Simulation summary

Cd3ZnMg6 [Cm, no. 8] was studied in LDA, where its density of states within about 0.4 eV of the Fermi level equals 0.323 states/eV per atom.
orthorhombic TaLaO4 was studied in DD-r²SCANH, where its computed band gap equals 5.67 eV.